Calculations on GdRh [Pm-3m] with PBE+D3 yield a magnetization M of 3.5 μB/atom. As measured, GdRh (phase not stated) has a saturation moment per atom of 3.3 μB (4.2 K).
With DFT (PBE), we obtain for tetragonal CeC2 [I4/mmm] a magnetization M of 0.0 μB/atom.